Calculated properties

r²SCAN+rVV10 run on monoclinic Na3Pb2PaTe6 (No. 12) finished: formation enthalpy = -0.9 eV/atom
r²SCAN+rVV10 run on orthorhombic K2LiInP2 (No. 72) finished: formation enthalpy = -0.6 eV/atom
r²SCAN+rVV10 run on monoclinic C14H14CdN6O3S2 (No. 15) finished: formation enthalpy = -0.2 eV/atom
r²SCAN+rVV10 run on rhombohedral CsTl2BiBr6 (No. 146) finished: formation enthalpy = -1.1 eV/atom
DFT (r2SCAN) run on cubic MgZrRuIr (No. 216) finished: formation enthalpy = -0.6 eV/atom
r²SCAN+rVV10 run on monoclinic C2H10Cl2N2O (No. 14) finished: formation enthalpy = -0.5 eV/atom
r²SCAN+rVV10 run on rhombohedral Sr8CaP6 (No. 148) finished: formation enthalpy = -1.2 eV/atom
DFT (r2SCAN) run on Na2Cu2CrTe4 (C2/m) finished: formation enthalpy = -0.5 eV/atom
r²SCAN+rVV10 run on orthorhombic K2AgI3 (No. 62) finished: formation enthalpy = -1.2 eV/atom
DFT (r2SCAN) run on monoclinic Mg3Sc2UN6 (No. 12) finished: formation enthalpy = -1.6 eV/atom
r²SCAN+rVV10 run on orthorhombic Cs4AuH3 (No. 47) finished: formation enthalpy = -0.2 eV/atom
DFT (r2SCAN) run on orthorhombic GdCoGe (No. 62) finished: formation enthalpy = -0.6 eV/atom
DFT (r2SCAN) run on monoclinic Ag5Ga7 (No. 12) finished: formation enthalpy = 0.1 eV/atom
DFT (r2SCAN) run on tetragonal BaScGa2 (No. 123) finished: formation enthalpy = -0.5 eV/atom
DFT (r2SCAN) run on monoclinic Y6C2OS3 (No. 12) finished: formation enthalpy = -2.0 eV/atom
DFT (r2SCAN) run on Ba3Sr2Ag2 (C2/m) finished: formation enthalpy = -0.1 eV/atom